Calculated properties

| formula | space group | method | result |
|---|---|---|---|
| Ca5Pd6Sn6 | Im-3m | r2SCAN meta-GGA | Pd 4d electron count per atom (filled states) 9.4; barycentre of the filled part of the Pd 4d band referenced to the Fermi energy -3.05 eV; Sn 5s electron count per atom (filled states) 1.5; barycentre of the filled part of the Sn 5s band referenced to the Fermi energy -7.44 eV; Sn 5p electron count per atom (filled states) 3.3; barycentre of the filled part of the Sn 5p band referenced to the Fermi energy -2.51 eV |
| Ga1 La4 O1 Zn1 | Cmcm | r2SCAN meta-GGA | La 5d electron count per atom (filled states) 2.1; barycentre of the filled part of the La 5d band referenced to the Fermi energy -1.86 eV; La 4f electron count per atom (filled states) 0.2; barycentre of the filled part of the La 4f band referenced to the Fermi energy -1.88 eV; Zn 3d electron count per atom (filled states) 9.9; barycentre of the filled part of the Zn 3d band referenced to the Fermi energy -7.44 eV |
| Ag1 Ba1 O9 P3 | P2$_1$2$_1$2$_1$ | r2SCAN meta-GGA | O 2p electron count per atom (filled states) 5.0; mean energy of the filled oxygen 2p states measured from the valence band edge -4.27 eV |
| La2NiAl | R3m | r2SCAN meta-GGA | La 5d electron count per atom (filled states) 2.5; barycentre of the filled part of the La 5d band referenced to the Fermi energy -1.64 eV; La 4f electron count per atom (filled states) 0.2; barycentre of the filled part of the La 4f band referenced to the Fermi energy -1.16 eV; Ni 3d electron count per atom (filled states) 8.8; barycentre of the filled part of the Ni 3d band referenced to the Fermi energy -1.84 eV |
| C$_{10}$H$_{22}$ | P$\bar{1}$ | r2SCAN+rVV10 | C 2p electron count per atom (filled states) 3.3; mean energy of the filled carbon 2p states measured from the valence band edge -2.83 eV; H 1s electron count per atom (filled states) 0.8; mean energy of the filled hydrogen 1s states measured from the valence band edge -3.26 eV |
| Ca2CrWO6 | P-1 | r2SCAN+U | Cr 3d electron count per atom (filled states) 4.1; mean energy of the filled chromium 3d states measured from the valence band edge -3.80 eV; W 5d electron count per atom (filled states) 3.3; mean energy of the filled tungsten 5d states measured from the valence band edge -5.83 eV; O 2p electron count per atom (filled states) 5.1; mean energy of the filled oxygen 2p states measured from the valence band edge -4.83 eV |
| O3 Os1 Ra1 | P6$_3$/mmc | r2SCAN meta-GGA | Os 5d electron count per atom (filled states) 5.8; barycentre of the filled part of the Os 5d band referenced to the Fermi energy -4.24 eV; O 2p electron count per atom (filled states) 5.0; barycentre of the filled part of the O 2p band referenced to the Fermi energy -5.03 eV |
| PbLuF5 | C2/c | r2SCAN meta-GGA | Lu 4f electron count per atom (filled states) 14; mean energy of the filled lutetium 4f states measured from the valence band edge -0.84 eV; F 2p electron count per atom (filled states) 5.6; mean energy of the filled fluorine 2p states measured from the valence band edge -2.46 eV |
| Au3 Ca2 Ge2 In4 | Cmmm | r2SCAN meta-GGA | Au 5d electron count per atom (filled states) 9.6; barycentre of the filled part of the Au 5d band referenced to the Fermi energy -5.27 eV; In 5s electron count per atom (filled states) 1.2; barycentre of the filled part of the In 5s band referenced to the Fermi energy -5.74 eV; In 5p electron count per atom (filled states) 2.2; barycentre of the filled part of the In 5p band referenced to the Fermi energy -3.48 eV |
| Nb1 Ni2 Sc1 Sn2 | Pmn2$_1$ | r2SCAN meta-GGA | Sn 5s electron count per atom (filled states) 1.4; mean energy of the filled tin 5s states measured from the valence band edge -7.81 eV; Sn 5p electron count per atom (filled states) 3.1; mean energy of the filled tin 5p states measured from the valence band edge -2.67 eV |
| Bi2 Ir1 Mg8 | C2/m | r2SCAN meta-GGA | Ir 5d electron count per atom (filled states) 8.9; barycentre of the filled part of the Ir 5d band referenced to the Fermi energy -2.40 eV; Bi 6s electron count per atom (filled states) 1.9; barycentre of the filled part of the Bi 6s band referenced to the Fermi energy -11.56 eV; Bi 6p electron count per atom (filled states) 4.7; barycentre of the filled part of the Bi 6p band referenced to the Fermi energy -3.26 eV |
| C4 Sc3 | P4/mnc | r2SCAN meta-GGA | Sc 3d electron count per atom (filled states) 1.7; barycentre of the filled part of the Sc 3d band referenced to the Fermi energy -2.75 eV; C 2p electron count per atom (filled states) 3.3; barycentre of the filled part of the C 2p band referenced to the Fermi energy -3.87 eV |
| C1 Ge2 N1 Nb4 | P$\bar{3}$m1 | r2SCAN meta-GGA | C 2p electron count per atom (filled states) 3.2; barycentre of the filled part of the C 2p band referenced to the Fermi energy -4.65 eV; N 2p electron count per atom (filled states) 4.0; barycentre of the filled part of the N 2p band referenced to the Fermi energy -6.48 eV |
| Bi3 Cl2 K1 O4 | Amm2 | r2SCAN meta-GGA | K 3p electron count per atom (filled states) 6.0; mean energy of the filled potassium 3p states measured from the valence band edge -11.17 eV; Bi 6s electron count per atom (filled states) 1.7; mean energy of the filled bismuth 6s states measured from the valence band edge -8.03 eV; Bi 6p electron count per atom (filled states) 1.4; mean energy of the filled bismuth 6p states measured from the valence band edge -2.95 eV |
| In2 Pt1 Sr1 | Cmcm | r2SCAN meta-GGA | Pt 5d electron count per atom (filled states) 9.2; barycentre of the filled part of the Pt 5d band referenced to the Fermi energy -3.27 eV; In 5s electron count per atom (filled states) 1.3; barycentre of the filled part of the In 5s band referenced to the Fermi energy -5.67 eV; In 5p electron count per atom (filled states) 2.3; barycentre of the filled part of the In 5p band referenced to the Fermi energy -2.78 eV |
| Ti5Rh | Cmmm | r2SCAN meta-GGA | Ti 3d electron count per atom (filled states) 2.9; barycentre of the filled part of the Ti 3d band referenced to the Fermi energy -1.30 eV; Rh 4d electron count per atom (filled states) 8.3; barycentre of the filled part of the Rh 4d band referenced to the Fermi energy -3.19 eV |
| Ag1 Cu7 | Cmmm | r2SCAN meta-GGA | Cu 3d electron count per atom (filled states) 9.8; barycentre of the filled part of the Cu 3d band referenced to the Fermi energy -2.91 eV; Ag 4d electron count per atom (filled states) 9.8; barycentre of the filled part of the Ag 4d band referenced to the Fermi energy -5.42 eV |
| Cl1 F3 Rb1 Sb1 | P$\bar{1}$ | r2SCAN meta-GGA | Rb 4p electron count per atom (filled states) 6.0; mean energy of the filled rubidium 4p states measured from the valence band edge -8.53 eV; Sb 5s electron count per atom (filled states) 1.7; mean energy of the filled antimony 5s states measured from the valence band edge -5.70 eV; Sb 5p electron count per atom (filled states) 1.3; mean energy of the filled antimony 5p states measured from the valence band edge -3.84 eV |
| C1 Te5 Y6 | C2/m | r2SCAN+rVV10 | Y 4d electron count per atom (filled states) 2.1; C 2p electron count per atom (filled states) 3.3; barycentre of the filled part of the C 2p band referenced to the Fermi energy -2.66 eV; Te 5s electron count per atom (filled states) 1.6; barycentre of the filled part of the Te 5s band referenced to the Fermi energy -12.50 eV; Te 5p electron count per atom (filled states) 4.6 |
| ordered Hf$_{0.5}$Zr$_{0.5}$Au$_3$ | C2/m | r2SCAN meta-GGA | Hf 5d electron count per atom (filled states) 3.1; barycentre of the filled part of the Hf 5d band referenced to the Fermi energy -3.25 eV; Zr 4d electron count per atom (filled states) 3.1; barycentre of the filled part of the Zr 4d band referenced to the Fermi energy -2.93 eV; Au 5d electron count per atom (filled states) 9.6; barycentre of the filled part of the Au 5d band referenced to the Fermi energy -5.03 eV |
| K1 O6 Pu1 Sr2 | P2$_1$/c | r2SCAN+U | O 2p electron count per atom (filled states) 4.8; mean energy of the filled oxygen 2p states measured from the valence band edge -1.72 eV |
| Al1 Ce3 Fe1 S7 | P6$_3$ | r2SCAN meta-GGA | Ce 5d electron count per atom (filled states) 1.7; Ce 4f electron count per atom (filled states) 1.2; mean energy of the filled cerium 4f states measured from the valence band edge -0.35 eV; Fe 3d electron count per atom (filled states) 6.4; mean energy of the filled iron 3d states measured from the valence band edge -3.43 eV; Al 3p electron count per atom (filled states) 1.6 |
| Cd3ZnO4 | Pmn21 | r2SCAN meta-GGA | Cd 4d electron count per atom (filled states) 9.9; mean energy of the filled cadmium 4d states measured from the valence band edge -6.70 eV; Zn 3d electron count per atom (filled states) 9.9; mean energy of the filled zinc 3d states measured from the valence band edge -4.30 eV; O 2p electron count per atom (filled states) 5.3; mean energy of the filled oxygen 2p states measured from the valence band edge -2.25 eV |
| Hf1 Mg2 Pt3 | P$\bar{3}$m1 | r2SCAN meta-GGA | Hf 5d electron count per atom (filled states) 3.1; barycentre of the filled part of the Hf 5d band referenced to the Fermi energy -3.64 eV; Pt 5d electron count per atom (filled states) 9.2; barycentre of the filled part of the Pt 5d band referenced to the Fermi energy -3.70 eV |
| Au1 Na1 Te3 Th1 | Cmcm | r2SCAN+rVV10 | Au 5d electron count per atom (filled states) 9.7; mean energy of the filled gold 5d states measured from the valence band edge -4.20 eV; Th 6d electron count per atom (filled states) 2.5; Th 5f electron count per atom (filled states) 0.6; mean energy of the filled thorium 5f states measured from the valence band edge -1.39 eV; Te 5s electron count per atom (filled states) 1.8 |
| Al5 Ca4 Fe1 H2 O26 Si6 | Pm | r2SCAN+U | Si 3p electron count per atom (filled states) 0.9; mean energy of the filled silicon 3p states measured from the valence band edge -4.58 eV; O 2p electron count per atom (filled states) 5.2; mean energy of the filled oxygen 2p states measured from the valence band edge -2.92 eV |
| RbCoTeO6 | P312 | r2SCAN+U | Rb 4p electron count per atom (filled states) 6.0; mean energy of the filled rubidium 4p states measured from the valence band edge -7.82 eV; Co 3d electron count per atom (filled states) 6.8; mean energy of the filled cobalt 3d states measured from the valence band edge -4.29 eV; Te 5s electron count per atom (filled states) 0.7; mean energy of the filled tellurium 5s states measured from the valence band edge -8.98 eV |
| ordered ScSe$_{0.8}$S$_{0.2}$ | I4/m | r2SCAN meta-GGA | Sc 3d electron count per atom (filled states) 2.0; barycentre of the filled part of the Sc 3d band referenced to the Fermi energy -3.28 eV; Se 4p electron count per atom (filled states) 4.8; barycentre of the filled part of the Se 4p band referenced to the Fermi energy -5.15 eV; S 3p electron count per atom (filled states) 4.7; barycentre of the filled part of the S 3p band referenced to the Fermi energy -5.95 eV |
| K2 Na2 S1 Se1 | P4mm | r2SCAN+rVV10 | K 3p electron count per atom (filled states) 6.0; mean energy of the filled potassium 3p states measured from the valence band edge -13.34 eV; Se 4p electron count per atom (filled states) 5.4; mean energy of the filled selenium 4p states measured from the valence band edge -0.63 eV; S 3p electron count per atom (filled states) 5.4; mean energy of the filled sulfur 3p states measured from the valence band edge -0.72 eV |
| As2 Ba1 Pd4 Sb1 | P4/mmm | r2SCAN meta-GGA | Ba 5p electron count per atom (filled states) 6.0; barycentre of the filled part of the Ba 5p band referenced to the Fermi energy -13.28 eV; Pd 4d electron count per atom (filled states) 9.4; barycentre of the filled part of the Pd 4d band referenced to the Fermi energy -3.11 eV; Sb 5s electron count per atom (filled states) 1.6; barycentre of the filled part of the Sb 5s band referenced to the Fermi energy -10.19 eV |
| Ca1 Cl6 Na1 Tl1 | P$\bar{3}$1c | r2SCAN+rVV10 | Tl 6s electron count per atom (filled states) 1.0; mean energy of the filled thallium 6s states measured from the valence band edge -5.52 eV; Tl 6p electron count per atom (filled states) 1.3; Cl 3p electron count per atom (filled states) 5.6; mean energy of the filled chlorine 3p states measured from the valence band edge -1.08 eV |
| As4 Ir1 La2 Ni3 | P$\bar{4}$m2 | r2SCAN meta-GGA | La 5d electron count per atom (filled states) 2.3; La 4f electron count per atom (filled states) 0.2; barycentre of the filled part of the La 4f band referenced to the Fermi energy -2.08 eV; Ni 3d electron count per atom (filled states) 8.8; barycentre of the filled part of the Ni 3d band referenced to the Fermi energy -2.42 eV; Ir 5d electron count per atom (filled states) 8.0 |